{"compound": "FeV2O4", "space_group": "I41/a", "method": "HSE06", "clamped-ion dielectric permittivity ε(∞)": 5.01, "refractive index": 2.24, "birefringence Δn": 0.001, "normal-incidence reflectance below the band gap": 0.146, "optical polarizability [Å³ per formula unit]": 10.4}
{"compound": "Ag1 Ca1 F6 Fe1", "space_group": "No. 102", "method": "HSE06", "clamped-ion dielectric permittivity ε(∞)": 2.35, "refractive index": 1.53, "birefringence Δn": 0.021, "normal-incidence reflectance below the band gap": 0.044, "optical polarizability [Å³ per formula unit]": 9.83}
{"compound": "huntite-type yttrium gallium borate", "method": "r2SCAN", "clamped-ion dielectric permittivity ε(∞)": 3.33, "lattice contribution to the static dielectric constant": 10.8, "refractive index": 1.82, "birefringence Δn": 0.083, "normal-incidence reflectance below the band gap": 0.085, "optical polarizability [Å³ per formula unit]": 20.0}
{"compound": "Ge1 Ir1 Mg1 O6", "space_group": "No. 163", "method": "HSE06", "clamped-ion dielectric permittivity ε(∞)": 7.06, "refractive index": 2.66, "birefringence Δn": 0.626, "normal-incidence reflectance below the band gap": 0.205, "optical polarizability [Å³ per formula unit]": 15.3}
{"compound": "Br9 Mo2 Rb3", "space_group": "No. 194", "method": "HSE06", "clamped-ion dielectric permittivity ε(∞)": 3.41, "refractive index": 1.85, "birefringence Δn": 0.078, "normal-incidence reflectance below the band gap": 0.089, "optical polarizability [Å³ per formula unit]": 47.6}
{"compound": "monoclinic NiP2", "space_group": "C2/c", "method": "HSE06", "clamped-ion dielectric permittivity ε(∞)": 15.0, "refractive index": 3.87, "birefringence Δn": 0.198, "normal-incidence reflectance below the band gap": 0.348, "optical polarizability [Å³ per formula unit]": 8.66}
{"compound": "F8 H1 K3 Sn1", "space_group": "No. 15", "method": "r2SCAN", "remark": "has imaginary modes", "clamped-ion dielectric permittivity ε(∞)": 1.91, "refractive index": 1.38, "birefringence Δn": 0.018, "normal-incidence reflectance below the band gap": 0.026, "optical polarizability [Å³ per formula unit]": 11.6, "highest polar longitudinal optical phonon frequency [1/cm]": 1698}
{"compound": "GST124", "space_group": "No. 55", "lab value": "GeSb2Te4 (amorphous): refractive index 4.1 (film, at 650 nm)", "method": "r2SCAN and r2SCAN+rVV10", "clamped-ion dielectric permittivity ε(∞)": 17.6, "lattice contribution to the static dielectric constant": 8.16, "refractive index": 4.20, "birefringence Δn": 0.591, "normal-incidence reflectance below the band gap": 0.379, "optical polarizability [Å³ per formula unit]": 47.3}
{"compound": "La1 Rh1 S3", "space_group": "No. 62", "method": "r2SCAN", "clamped-ion dielectric permittivity ε(∞)": 12.6, "lattice contribution to the static dielectric constant": 10.3, "refractive index": 3.55, "birefringence Δn": 0.653, "normal-incidence reflectance below the band gap": 0.314, "optical polarizability [Å³ per formula unit]": 18.6}
{"compound": "palladium selenite", "space_group": "No. 11", "method": "r2SCAN and r2SCAN+rVV10", "clamped-ion dielectric permittivity ε(∞)": 4.82, "lattice contribution to the static dielectric constant": 1.81, "refractive index": 2.19, "birefringence Δn": 0.402, "normal-incidence reflectance below the band gap": 0.140, "optical polarizability [Å³ per formula unit]": 10.0}
{"compound": "wurtzite beryllium oxide", "space_group": "No. 186", "lab value": "electronic permittivity 2.95 (square of refractive index), refractive index 1.719 (hexagonal, 293 K), size of the birefringence 0.015 (bromellite, at 589 nm)", "method": "HSE06", "clamped-ion dielectric permittivity ε(∞)": 2.94, "refractive index": 1.71, "birefringence Δn": 0.016, "normal-incidence reflectance below the band gap": 0.069, "optical polarizability [Å³ per formula unit]": 1.28}
{"compound": "Cr2 K2 O8 Sr1", "space_group": "No. 166", "method": "HSE06", "clamped-ion dielectric permittivity ε(∞)": 2.97, "refractive index": 1.72, "birefringence Δn": 0.069, "normal-incidence reflectance below the band gap": 0.070, "optical polarizability [Å³ per formula unit]": 18.3}
{"compound": "SrZrN2", "space_group": "P4/nmm", "method": "HSE06", "clamped-ion dielectric permittivity ε(∞)": 5.81, "refractive index": 2.41, "birefringence Δn": 0.053, "normal-incidence reflectance below the band gap": 0.171, "optical polarizability [Å³ per formula unit]": 10.0}
{"compound": "Na2Fe(SO4)2·2H2O", "space_group": "P21/c", "method": "HSE06", "clamped-ion dielectric permittivity ε(∞)": 2.42, "refractive index": 1.56, "birefringence Δn": 0.022, "normal-incidence reflectance below the band gap": 0.047, "optical polarizability [Å³ per formula unit]": 14.8}
{"compound": "SnNb3(PO4)6", "space_group": "R3", "method": "HSE06", "clamped-ion dielectric permittivity ε(∞)": 3.21, "refractive index": 1.79, "birefringence Δn": 0.038, "normal-incidence reflectance below the band gap": 0.080, "optical polarizability [Å³ per formula unit]": 49.2}
{"compound": "Cu2 O5 V1", "space_group": "No. 58", "method": "HSE06", "clamped-ion dielectric permittivity ε(∞)": 5.99, "refractive index": 2.45, "birefringence Δn": 0.572, "normal-incidence reflectance below the band gap": 0.176, "optical polarizability [Å³ per formula unit]": 15.5}
{"compound": "Ba2 O6 Sb1 Sc1", "space_group": "No. 225", "method": "r2SCAN", "clamped-ion dielectric permittivity ε(∞)": 4.20, "lattice contribution to the static dielectric constant": 16.0, "refractive index": 2.05, "birefringence Δn": 0.000, "normal-incidence reflectance below the band gap": 0.118, "optical polarizability [Å³ per formula unit]": 17.1}
{"compound": "Ca2 La1 O6 Ta1", "space_group": "No. 7", "method": "r2SCAN", "clamped-ion dielectric permittivity ε(∞)": 4.11, "lattice contribution to the static dielectric constant": 24.2, "refractive index": 2.03, "birefringence Δn": 0.041, "normal-incidence reflectance below the band gap": 0.115, "optical polarizability [Å³ per formula unit]": 16.6}
{"compound": "Sr2InWO6", "space_group": "P21/c", "method": "HSE06", "clamped-ion dielectric permittivity ε(∞)": 4.26, "refractive index": 2.06, "birefringence Δn": 0.003, "normal-incidence reflectance below the band gap": 0.120, "optical polarizability [Å³ per formula unit]": 16.6}
{"compound": "H8 Ir1 O8 Sr2", "space_group": "No. 14", "method": "HSE06", "clamped-ion dielectric permittivity ε(∞)": 3.02, "refractive index": 1.74, "birefringence Δn": 0.030, "normal-incidence reflectance below the band gap": 0.073, "optical polarizability [Å³ per formula unit]": 17.4}
{"compound": "Ba1 Cr1 Cu1 S3", "space_group": "No. 63", "method": "HSE06", "clamped-ion dielectric permittivity ε(∞)": 7.88, "refractive index": 2.81, "birefringence Δn": 0.509, "normal-incidence reflectance below the band gap": 0.225, "optical polarizability [Å³ per formula unit]": 20.0}
{"compound": "BaSrMgSi2O7", "space_group": "P21", "method": "HSE06", "clamped-ion dielectric permittivity ε(∞)": 2.70, "refractive index": 1.64, "birefringence Δn": 0.021, "normal-incidence reflectance below the band gap": 0.059, "optical polarizability [Å³ per formula unit]": 15.0}
{"compound": "B3 zinc oxide", "lab value": "ZnO (2H, P63mc): electronic permittivity 3.72; ZnO (zincite, P63mc): refractive index 2.004 (at 589 nm, single value), size of the birefringence 0.016 (at 589 nm, natural crystal, 99.63% ZnO)", "method": "r2SCAN", "clamped-ion dielectric permittivity ε(∞)": 4.51, "lattice contribution to the static dielectric constant": 4.75, "refractive index": 2.12, "birefringence Δn": 0.000, "normal-incidence reflectance below the band gap": 0.129, "optical polarizability [Å³ per formula unit]": 3.04}
{"compound": "Ge1 S4 Sr2", "space_group": "No. 11", "method": "HSE06", "clamped-ion dielectric permittivity ε(∞)": 4.52, "refractive index": 2.13, "birefringence Δn": 0.013, "normal-incidence reflectance below the band gap": 0.130, "optical polarizability [Å³ per formula unit]": 22.4}